{"compound": "Ir2Be2Zn", "space_group": "I4/mmm", "method": "a learned potential, on a structure that the potential relaxed and DFT didn't", "volume of the MLFF-optimized structure without DFT optimization [A^3/atom]": 11.34, "MLFF formation energy E_form of the MLFF-optimised structure without DFT re-optimisation [eV atom⁻¹]": -0.459, "energy relative to competing phases from a machine-learning potential, on a geometry optimized with the potential but not with DFT [meV/atom]": 46}
{"compound": "Ba₂PtAu₂Zn", "space_group": "P3̄m1", "method": "a learned potential, on a structure that the potential relaxed and DFT didn't", "volume of the MLFF-optimized structure without DFT optimization [A^3/atom]": 26.43, "MLFF formation energy E_form of the MLFF-optimised structure without DFT re-optimisation [eV atom⁻¹]": -0.615, "energy relative to competing phases from a machine-learning potential, on a geometry optimized with the potential but not with DFT [meV/atom]": 46}
{"compound": "KBa₃ZnTa₃N₈", "space_group": "P2₁/c", "method": "a learned potential, on a structure that the potential relaxed and DFT didn't", "volume of the MLFF-optimized structure without DFT optimization [A^3/atom]": 17.83, "MLFF formation energy E_form of the MLFF-optimised structure without DFT re-optimisation [eV atom⁻¹]": -1.020, "energy relative to competing phases from a machine-learning potential, on a geometry optimized with the potential but not with DFT [meV/atom]": 0.0}
{"compound": "Pr₃Ni₃Sb₄", "space_group": "I4̄3d", "method": "a learned potential, on a structure that the potential relaxed and DFT didn't", "volume of the MLFF-optimized structure without DFT optimization [A^3/atom]": 21.82, "MLFF formation energy E_form of the MLFF-optimised structure without DFT re-optimisation [eV atom⁻¹]": -0.914, "energy relative to competing phases from a machine-learning potential, on a geometry optimized with the potential but not with DFT [meV/atom]": 16}